DFT-r2SCAN gives C1 Mo2 [P-3m1] a rms displacement along one axis at 298 K (Mo) of 0.052 Å and a rms displacement along one axis at 298 K (C) of 0.062 Å.